ScRhCuZn (I$\bar{4}$m2) by r²SCAN -> ΔH$_f$ -0.51 eV atom⁻¹
Sc$_2$Rh$_{12}$Si$_7$ (P$\bar{3}$) by r²SCAN -> ΔH$_f$ -0.97 eV atom⁻¹
YbAuSi (Imm2) by r²SCAN -> ΔH$_f$ -0.81 eV atom⁻¹
AgNpZrS$_4$ (Imma) by r²SCAN -> ΔH$_f$ -1.58 eV atom⁻¹
Li$_3$CmAs$_2$ (P$\bar{3}$m1) by r²SCAN -> ΔH$_f$ -1.10 eV atom⁻¹
NiCr$_2$Ti$_3$(PO$_4$)$_6$ (P1) by r2SCAN+U -> ΔH$_f$ -2.58 eV atom⁻¹
PtScTaO$_6$ (P4$_2$nm) by r²SCAN -> ΔH$_f$ -2.48 eV atom⁻¹
LaCuS$_2$ (Pnma) by r²SCAN -> ΔH$_f$ -1.63 eV atom⁻¹
Cu$_5$V$_2$O$_{10}$ (P2$_1$/c) by r2SCAN+U -> ΔH$_f$ -1.44 eV atom⁻¹
Mn$_2$RhGe (F$\bar{4}$3m) by r²SCAN -> ΔH$_f$ -0.34 eV atom⁻¹
Ca$_2$VH$_6$ (Fm$\bar{3}$m) by r²SCAN -> ΔH$_f$ -0.54 eV atom⁻¹
Tm$_2$Mn$_{12}$P$_7$ (P$\bar{6}$) by r²SCAN -> ΔH$_f$ -0.77 eV atom⁻¹
LiVRhGa (F$\bar{4}$3m) by r²SCAN -> ΔH$_f$ -0.49 eV atom⁻¹
ScPd$_{15}$Cu$_4$ (P4/mmm) by r²SCAN -> ΔH$_f$ -0.22 eV atom⁻¹
CaMn4O6 (P21) by r2SCAN+U -> ΔH$_f$ -2.25 eV atom⁻¹
CeBi3S6 (P21/m) by r2SCAN+rVV10 -> ΔH$_f$ -0.94 eV atom⁻¹
La$_2$Ni$_2$Si (Immm) by r²SCAN -> ΔH$_f$ -0.53 eV atom⁻¹
Co$_5$Rh (C2/m) by r²SCAN -> ΔH$_f$ 0.00 eV atom⁻¹
CaLaPdZn (Amm2) by r²SCAN -> ΔH$_f$ -0.55 eV atom⁻¹
PdV$_2$Se$_4$S$_2$ (C2/m) by r2SCAN+rVV10 -> ΔH$_f$ -0.68 eV atom⁻¹
Mn$_2$P$_5$O$_{16}$ (P2/c) by r2SCAN+U -> ΔH$_f$ -2.29 eV atom⁻¹
Pt$_2$RhIn (I$\bar{4}$m2) by r²SCAN -> ΔH$_f$ -0.31 eV atom⁻¹
Ca$_2$Cu$_2$In (Immm) by r²SCAN -> ΔH$_f$ -0.29 eV atom⁻¹
Be2AmSi2O7 (Pmn21) by r²SCAN -> ΔH$_f$ -3.03 eV atom⁻¹